| Compound | Case | Theory | Si-H distance (bond that the reaction breaks) [Å] | Si-H Mayer bond order (bond that the reaction breaks) | Ru-Si distance (bond that the reaction forms) [Å] | Ru-Si Mayer bond order (bond that the reaction forms) | Ru-H distance (bond that the reaction forms) [Å] | Ru-H Mayer bond order (bond that the reaction forms) |
|---|---|---|---|---|---|---|---|---|
| the reactant complex of the gas-phase oxidative addition Ru(C6H6) + SiH2Cl2 → RuH(SiHCl2)(C6H6) | triplet | ωB97X-V | 1.47 | 0.94 | 5.27 | 0.00 | 4.46 | 0.00 |